We ran HSE06 ΔSCF on r2SCAN geometries on the F(O)–Va(O) complex in tetragonal rutile O2Sn (charge +1, atom: O with 3 Sn at 2.04 to 2.09 Å, 2.8 Å from the defect) (remark: such values missed their lab check) and found that its O 1s core-level shift relative to the perfect crystal is 0.46 eV.

When an O atom (bonded to 2 Si at 1.62 Å with an angle of 132°; 3.2 Å from the defect's centre; 4.8 Å into the amorphous SiO2 from the interface) at interstitial H (charge -1; 3.8 Å into the amorphous SiO2 from the interface) in a stack of Si(001)–SiO2 interface model 2 is calculated with HSE06 ΔSCF (remark: atoms' shifts narrowly missed their lab check; one small model of the interface), the O 1s core-level shift relative to the same atom in the defect-free structure is -0.51 eV.

We ran HSE06 ΔSCF on an O atom (bonded to 1 Si at 1.60 Å and 1 Hf at 1.99 Å with an angle of 129°; 2.4 Å into the amorphous SiO2 from the SiO2/HfO2 interface nearest the channel's upper face) in a stack of Si(001)-supported HfO2/SiO2 containing Al dopants (remark: atoms' shifts narrowly missed their lab check; one small model of the interface) and found that its O 1s XPS chemical shift referenced to the mean line in the interior of the amorphous SiO2 above the channel is -1.31 eV.

When an O atom (in C10H10Co2O4; bonded to C; O-C 1.18 Å; one of 2 alike) of reacted dicobalt hexacarbonyl tert-butylacetylene (split into C10H10Co2O4 (on Ir), CO (on Ir and O) and CO2 (with O from the slab, with no bond to the surface)) on O-covered Ir(111) (0.25 ML, fcc sites, 2×2) (adsorbate coverage of 0.98 per nm²) is calculated with RPBE ΔSCF on r2SCAN+rVV10 geometries (remark: not checked against measurements; other products may be lower), the core-level O 1s binding-energy shift (relative to O bonded to C in gaseous CCTBA, after adding the adsorbate-free surface's work function) is -3.32 eV.

We ran r2SCAN ΔSCF on an O atom (neighbours Ga at 1.85 Å (which has 4 O), In at 2.12 Å (5 O), In at 2.15 Å (5 O); 3.63 Å from the defect) at an O vacancy holding two H (charge 0; as two H on metals; the missing O was bonded to 3 In and 1 Ga; nearest metals Ga at 1.7 Å, In at 2.1 Å, In at 2.3 Å, In at 2.6 Å and Zn at 3.4 Å) in amorphous InGaZnO4 (remark: not checked against measurements; a learned potential made the glass) and found that its O 1s XPS binding energy shift vs. the mean over O atoms in the defect-free film is -0.13 eV.

When an O atom (in C5H2F6O2; bonded to C, and to Si of the surface; accepting an H bond from O) of reacted hexafluoroacetylacetone (enol) (turned into C6H5F6O2 (with CH3 from the slab, on Si)) on α-cristobalite SiO2(101) with 2.4 OSiMe3 and 2.4 OH per nm² (coverage 0.61 per nm²) is calculated with HSE06 ΔSCF on r2SCAN+rVV10 geometries (remark: not checked against measurements; one of several forms of this termination; other products may be lower), the core-level O 1s binding-energy shift (relative to O bonded to C in gaseous Hhfac) is -1.57 eV.

When an O atom (neighbours Zn at 1.95 Å (which has 4 O), Zn at 1.97 Å (4 O), Zn at 1.99 Å (2 O), Zn at 2.01 Å (3 O); 2.48 Å from the defect) at an O vacancy holding one H (charge -1; as H on metal; the missing O was bonded to 1 In and 3 Zn; nearest metals Zn at 1.6 Å, Zn at 1.8 Å, In at 2.0 Å, Zn at 2.1 Å and Zn at 3.5 Å) in non-crystalline In–Ga–Zn oxide with [In]:[Ga]:[Zn] = 1:1:4 is calculated with r2SCAN ΔSCF (remark: not checked against measurements; a learned potential made the glass; it may ionize in a larger cell; metals trap two of the electrons, and in HSE06 such forms are almost never as stable as charge +1; without the cell's charged background, about 0.2 eV higher per unit of positive charge), the O 1s XPS binding energy shift vs. the mean over O atoms in the defect-free film is -0.05 eV.

We ran LAK ΔSCF on r2SCAN geometries on an O atom (neighbours Ga at 1.88 Å (which has 5 O), Ga at 1.92 Å (5 O), Ga at 1.96 Å (5 O)) in amorphous Ga2O3 (defect-free, quenched sample 4) (remark: not checked against measurements; a learned potential made the glass) and found that its O 1s XPS binding energy shift vs. the mean over O atoms in the defect-free film is -0.44 eV.

We ran HSE06 ΔSCF on r2SCAN geometries on Co on Al's site in alpha-Al2O3 (R-3c) (charge 0, atom: O with 3 Al at 1.85 to 1.96 Å and 1 Co at 1.92 Å, 1.9 Å from the defect) (remark: such values missed their lab check) and found that its O 1s core-level shift relative to the perfect crystal is -0.23 eV.

When an O atom (bonded to N, and to Ru of the surface) of intact adsorbed N2O on bare Ru(0001) (coverage 0.99 per nm²) is calculated with PBEsol ΔSCF on r2SCAN+rVV10 geometries (remark: not checked against measurements; at best metastable, as a reacted form is lower), the O 1s core-level shift (CLS) from O bound to N in gas-phase N2O after conversion to the vacuum scale by adding the adsorbate-free surface's work function is -6.26 eV.

We ran PBEsol ΔSCF on r2SCAN geometries on an O atom (bonded to 1 Hf at 1.93 Å, 1 Ti at 2.00 Å and 1 La at 2.18 Å; bonded to the added La; 1.9 Å into the monoclinic HfO2(010) from the electrode's outer plane) at La on Hf's site (2.8 Å into the monoclinic HfO2(010) from the electrode's outer plane) in a stack of TiN(001)–monoclinic HfO2(010)–TiN(001) sandwich structure (remark: atoms' shifts narrowly missed their lab check; one small model of the interface; the stack has a lower, rebuilt form; the shift's zero is unsure by a few tenths of an eV) and found that its oxygen 1s core-electron binding energy relative to its average between 3 and 5.5 Å from the metal in defect-free monoclinic HfO2(010) is -0.93 eV, its frozen-orbital (initial-state) contribution to the O 1s BE shift relative to the mean line of defect-free monoclinic HfO2(010) at 3–5.5 Å from the metal is -0.71 eV and its O 1s ΔBE, final-state part (ref. mean line 3–5.5 Å from the metal in defect-free m-HfO2(010)) is -0.22 eV.

When an O atom (neighbours In at 2.15 Å (which has 5 O), In at 2.17 Å (5 O), In at 2.25 Å (5 O), In at 2.37 Å (6 O); 3.68 Å from the defect) at an O vacancy holding one H (charge -1; as H on metal; the missing O was bonded to 3 In; nearest metals In at 2.1 Å, In at 2.4 Å, In at 2.5 Å, In at 3.2 Å and In at 3.6 Å) in In2O3 in the amorphous phase is calculated with HSE06 ΔSCF on r2SCAN geometries (remark: not checked against measurements; a learned potential made the glass; it may ionize in a larger cell; metals trap two of the electrons, and in HSE06 such forms are almost never as stable as charge +1; includes a lasting rearrangement of the glass; without the cell's charged background, about 0.2 eV higher per unit of positive charge), the O 1s XPS binding energy shift vs. the mean over O atoms in the defect-free film is -0.43 eV.

When an O atom (neighbours Ga at 1.83 Å (which has 4 O), Ga at 1.87 Å (4 O), In at 2.27 Å (6 O); 2.13 Å from the defect) at an O vacancy (charge +2; the missing O was bonded to 1 In and 2 Ga; nearest metals Ga at 2.0 Å, Ga at 2.1 Å, In at 2.2 Å, Ga at 3.2 Å and In at 3.2 Å) in amorphous ternary oxide containing indium and gallium in a mole ratio of 3 to 1 is calculated with HSE06 ΔSCF on r2SCAN geometries (remark: not checked against measurements; a learned potential made the glass; without the cell's charged background, about 0.2 eV higher per unit of positive charge), the O 1s XPS binding energy shift vs. the mean over O atoms in the defect-free film is 0.95 eV.

We ran PBEsol ΔSCF on HSE06 geometries on an O atom (bonded to 2 Si at 1.64 to 1.65 Å with an angle of 167°; 2.6 Å into the amorphous SiO2 from the Si/SiO2 interface at the channel's lower face) in a stack of Hf0.5Zr0.5O2/SiO2 on Si(001) (remark: atoms' shifts narrowly missed their lab check; one small model of the interface) and found that its O 1s XPS chemical shift referenced to the mean line in the interior of the amorphous SiO2 above the channel is 0.15 eV, its O 1s initial-state shift with respect to the average binding energy in the interior of the amorphous SiO2 on top of the channel is 0.33 eV and its total minus initial-state O 1s core-level shift, both relative to the mean line inside the amorphous SiO2 on the channel's upper face is -0.18 eV.

When an O atom (bonded to 3 Hf at 2.09 to 2.22 Å and 1 Zn at 2.17 Å; 1.5 Å into the amorphous HfO2 from the interface) in a stack of all-amorphous HfO2-on-InGaZnO4 stack is calculated with PBEsol ΔSCF on HSE06 geometries (remark: atoms' shifts narrowly missed their lab check; one small model of the interface; the band offset between the layers probably has the wrong sign), the oxygen 1s binding energy minus its average over the interior of the amorphous InGaZnO4 layer is -0.24 eV, the initial-state component of the oxygen 1s chemical shift from the mean peak position inside the amorphous InGaZnO4 is -0.39 eV and the O 1s final-state shift vs. the mean BE inside the a-InGaZnO4 layer is 0.15 eV.

We ran HSE06 ΔSCF on r2SCAN geometries on an O atom (of a hydroxyl; neighbours Ga at 2.15 Å (which has 6 O), In at 2.26 Å (5 O), In at 2.40 Å (5 O); H at 0.998 Å; 1.0 Å from the defect) at interstitial H (charge -1; as a hydroxyl; nearest metals Ga at 2.4 Å, Zn at 2.6 Å, In at 2.7 Å, Ga at 2.8 Å and In at 2.9 Å) in non-crystalline In–Ga–Zn oxide with [In]:[Ga]:[Zn] = 3:2:1 (remark: a learned potential made the glass; it may ionize in a larger cell; metals trap two of the electrons, and in HSE06 such forms are almost never as stable as charge +1; without the cell's charged background, about 0.2 eV higher per unit of positive charge) and found that its O 1s XPS binding energy shift vs. the mean over O atoms in the defect-free film is 0.97 eV.

We ran r2SCAN ΔSCF on r2SCAN+rVV10 geometries on an O atom (in C6H15O3Si; bonded to C and Si; one of 3 alike) of the adsorbed product of the step Si-H* + Si(OEt)4 → Si-Si(OEt)3* + EtOH on H/Si(100)-(2×1) (1 ML, one H per dimer atom) (adsorbate coverage of 0.85 per nm²) (remark: not checked against measurements; the product may have lower forms) and found that its O 1s XPS chemical shift with respect to gaseous tetraethyl orthosilicate (O bonded to C and Si) is -0.98 eV, its initial-state part of the O 1s shift (relative to O bonded to C and Si in gaseous Si(OEt)4) is 0.58 eV and its final-state (screening) part of the O 1s shift (relative to O bonded to C and Si in gaseous Si(OEt)4) is -1.56 eV.

We ran PBEsol ΔSCF on r2SCAN geometries on the Va(O)–Va(O) complex in rutile GeO2 (charge 0, atom: O with 2 Ge at 1.81 to 1.82 Å, 2.8 Å from the defect) (remark: such values missed their lab check) and found that its O 1s core-level shift relative to the perfect crystal is -1.05 eV.

We ran HSE06 ΔSCF on r2SCAN geometries on a hydroxyl's O at interstitial H (charge +1) in non-crystalline In–Ga–Zn oxide with [In]:[Ga]:[Zn] = 5:1:6 (remark: a learned potential made the glass; without the cell's charged background, about 0.2 eV higher per unit of positive charge; some sites include a lasting rearrangement of the glass) and found that its O 1s XPS binding-energy shift from the element's mean in the defect-free film (16-site average) is 1.62 eV, its XPS binding-energy shift of O 1s from the oxygen average in the defect-free film (lowest value among 16 sites) is 1.19 eV, its O 1s binding energy minus its mean over O atoms in the defect-free film, highest of 16 sites is 2.14 eV, its O 1s XPS binding energy shift from the oxygen average of the defect-free film, mean of the 8 sites coordinated to 2 In and 1 Zn is 1.61 eV and its O 1s XPS binding energy shift from the oxygen average of the defect-free film, mean of the 5 sites coordinated to 1 In and 2 Zn is 1.44 eV.

We ran r2SCAN ΔSCF on an O atom (of a hydroxyl; neighbours Ga at 1.90 Å (which has 4 O), In at 2.26 Å (5 O); H at 0.975 Å; 0.97 Å from the defect) at interstitial H (charge -1; as a hydroxyl; nearest metals Ga at 2.3 Å, Ga at 2.8 Å, In at 2.9 Å, Zn at 2.9 Å and In at 3.3 Å) in non-crystalline In–Ga–Zn oxide with [In]:[Ga]:[Zn] = 2:2:1 (remark: a learned potential made the glass; metals trap two of the electrons, and in HSE06 such forms are almost never as stable as charge +1; includes a lasting rearrangement of the glass; without the cell's charged background, about 0.2 eV higher per unit of positive charge) and found that its O 1s XPS binding energy shift vs. the mean over O atoms in the defect-free film is 0.97 eV.

When an O atom (neighbours Ga at 1.96 Å (which has 5 O), Ga at 2.10 Å (5 O), In at 2.22 Å (6 O)) in non-crystalline In–Ga–Zn oxide with [In]:[Ga]:[Zn] = 4:2:3 (defect-free quenched configuration #1) is calculated with r2SCAN ΔSCF (remark: not checked against measurements; a learned potential made the glass), the O 1s XPS binding energy shift vs. the mean over O atoms in the defect-free film is -0.37 eV.

When an O atom (bonded to 4 Hf at 2.12 to 2.24 Å; 4.3 Å into the monoclinic HfO2(010) from the electrode's outer plane) in a stack of m-HfO2(010) between two Mo(110) contacts (5.6 extra O/nm²) is calculated with LAK ΔSCF on r2SCAN geometries (remark: atoms' shifts narrowly missed their lab check; one small model of the interface; the shift's zero is unsure by a few tenths of an eV), the O 1s binding energy shift relative to the average in monoclinic HfO2(010) at 3 to 5.5 Å from the metal is 0.06 eV.

When an O atom (bonded to C and Hf, and to Hf of the surface; one of 2 alike) of intact adsorbed Hf(OMe)4 on hydroxylated (-111) surface of monoclinic HfO2 with 2.3 terminal and 2.3 bridging OH groups per nm² (adsorbate coverage of 0.76 per nm²) is calculated with PBEsol ΔSCF on r2SCAN+rVV10 geometries (remark: not checked against measurements; a bond of the surface opens), the O 1s core-level shift with respect to O bound to C and Hf in gaseous hafnium tetramethoxide is -0.41 eV.

We ran r2SCAN ΔSCF on an O atom (neighbours In at 2.09 Å (which has 5 O), In at 2.10 Å (5 O), In at 2.21 Å (6 O); 2.7 Å from the defect) at an O vacancy holding one H (charge +1; as H on metal; the missing O was bonded to 3 In and 1 Zn; nearest metals In at 2.1 Å, In at 2.2 Å, Zn at 2.4 Å, In at 2.8 Å and In at 3.4 Å) in amorphous In-Ga-Zn oxide (In:Ga:Zn = 10:1:1) (remark: not checked against measurements; a learned potential made the glass; without the cell's charged background, about 0.2 eV higher per unit of positive charge) and found that its O 1s XPS binding energy shift vs. the mean over O atoms in the defect-free film is -0.20 eV.